We ran r²SCAN on ScMgZn6 [Amm2] and found that its formation energy is -0.20 eV atom⁻¹.
When Cu₁₂Y [I4/mmm] is calculated with r²SCAN, the worst-axis ρ_0λ is 16.3 ×10⁻¹⁶ Ω m².
We ran r²SCAN on B₂CMn₂Y₂ [C2/m] (remark: metallic, and in good metals electrons carry most of the heat) and found that its B/G ratio is 1.67, its longitudinal sound velocity is 6.41 km s⁻¹, its S-wave velocity V_S is 3.70 km s⁻¹, its average acoustic velocity is 4.11 km s⁻¹, its T_D is 509 K and its minimum lattice contribution to the thermal conductivity is 1.3 W/m-K.
When MgRuPtGa [Pmmm] is calculated with r²SCAN, the formation energy is -0.55 eV atom⁻¹.
When Cs₂LuS₄Sc [P3̄m1] is calculated with r2SCAN+rVV10, the energy separation between the two highest valence bands is 0.00 eV.
When tavorite lithium cobalt fluorosulfate is calculated with r2SCAN+U, the valence-band separation E_v1 − E_v2 within the VBM spin channel is 0.06 eV.
When Li₃O₃Rh [R3̄] is calculated with HSE06, the theoretical E_gap is 3.56 eV.
We ran r2SCAN+rVV10 on Bi₂KRb₂ [C2/c] and found that its 4p orbital population per Rb atom (occupied states) is 6.0, its Rb 4p-band center vs. E_F (occupied states) is -12.24 eV, its 3p orbital population per K atom (occupied states) is 6.0, its K 3p-band center vs. E_F (occupied states) is -15.24 eV, its 6s orbital population per Bi atom (occupied states) is 1.8 and its Bi 6s-band center vs. E_F (occupied states) is -10.04 eV.
We ran HSE06 on Na3Th(CO3)4 [R32] and found that its theoretical direct gap E_g^dir is 2.06 eV and its bandgap calculated with spin–orbit coupling (SOC) is 2.04 eV.
We ran r²SCAN on AlAu₂GaSr [P4/nmm] and found that its modulus of rigidity (G) is 24.1 GPa, its modulus of elasticity is 65.5 GPa, its transverse contraction ratio is 0.36, its theoretical density is 9.01 g/cm3, its modulus of hydrostatic compression is 78.0 GPa and its universal anisotropy is 0.73.
We ran r²SCAN on La2RuCu3 [Cm] and found that its worst-axis ρ_0λ is 40.0 ×10⁻¹⁶ Ω m².
We ran r2SCAN+rVV10 on Bi₂Sn [C2/m] and found that its hyperbolic bandwidth is 0.00 eV and its average interband ε₂ between 800 and 2500 nm is 63.